Computed values

[r2SCAN] K2Ag4S3 (space group C2/m): electron effective mass m* = 0.34 m_e
[r2SCAN] Sc4CuIn3 (space group P4/mmm): Sc 3d orbital occupancy per atom = 1.9, barycentre of the filled part of the Sc 3d band referenced to the Fermi energy = -1.69 eV, Cu 3d orbital occupancy per atom = 9.7, barycentre of the filled part of the Cu 3d band referenced to the Fermi energy = -3.45 eV, In 5s orbital occupancy per atom = 1.2, barycentre of the filled part of the In 5s band referenced to the Fermi energy = -5.97 eV
[r2SCAN] Ba2Mg4GeSi3 (space group P-4m2): lightness in the CIE L*a*b* color space = 70, CIELAB a* = -3, CIELAB b* = -9, chroma C* = 10
[r²SCAN+rVV10] C6H14Cl6N2Pt (space group R-3m): m_e* (∥ ab) = 5.7 m_e, effective mass of electrons along the crystallographic c axis = 17 m_e
[r2SCAN] KPuO(PO4) (space group C2/c): NN P–O separation = 1.55 angstrom, NN Pu–O separation = 2.07 angstrom, NN K–O separation = 2.55 angstrom
[r2SCAN] Sr2MgPt2Al (space group Ibam): Fermi-level density of states g(E_F) in the presence of SOC = 0.45 per eV per atom
[r2SCAN] La2PdAg3 (space group Pmm2): ε″ (interband, 3 eV) = 8.5, ε″ (interband, 5 eV) = 5.2
[r²SCAN+rVV10] NiZr6Br15 (space group Im-3m): Ni 3d contribution to N(E_F) in states per eV per Ni atom = 1.42, Zr 4d contribution to N(E_F) in states per eV per Zr atom = 1.12, Br 4p contribution to N(E_F) in states per eV per Br atom = 0.053